hybrid DFT (HSE06) predicts that HgSe2Zn (P6_3mc) has a calculated minimum direct band gap of 0.421 eV.
DFT (PBE) predicts that Cu (Fm-3m) (+3% biaxial strain in the (110) plane) has a ρ of 8.481 g/cm^3, an average nearest-neighbour interatomic distance of 2.515 Å, a minimum first-shell distance around Cu of 2.515 Å and a first-shell Cu bond distance (max.) of 2.645 Å. Experimentally, unstrained Cu (Fm-3m) has a density of 8.96 g/cm³ (at STP).
DFT (PBE) gives orthorhombic BaO3Ti a first-shell Ba bond distance (max.) of 3.043 Å.
DFT (LDA) gives N2SnTi4Zn (P-6m2) (-1% biaxial strain in the (0001) plane) a lattice strain perpendicular to the (0001) planes of 0.846 %.
PBE+D3(BJ) gives Ga2SSe (R3m) a lowest zone-center optical phonon frequency (negative if imaginary) of 63.32 cm-1.
DFT (PBEsol) gives anatase O2Ti (-3% biaxial strain in the (110) plane, other dimensions held) a lowest zone-center optical phonon frequency (negative if imaginary) of 121.1 cm-1.
GW (G0W0 from PBE) predicts that BiIn2GaO6 (R3) has a calculated band-gap energy of 2.7 eV.
BLYP predicts that N2SrZr (R-3m) has a lowest zone-center optical phonon frequency (negative if imaginary) of -31.11 cm-1.
DFT (PBE) predicts that MnSiY (P4/nmm) has a total magnetic moment per atom of 0.6 Bohr magnetons per atom.
PBE0 predicts that alpha-Mg3Sb2 has a calculated band-gap energy of 1.2 eV. When it is measured, the band gap is 0.82 eV (0 K).
DFT (PBEsol) gives AgCo2Cu3 (Pm) a formation energy from the elements of 0.2 eV/atom.
DFT (r2SCAN) gives LaNbO8Si2 (I-4m2) (on the lattice of YSi2NbO8) (remark: doubtful) a harmonic mean of the directional hole effective masses of 1.093 m_e.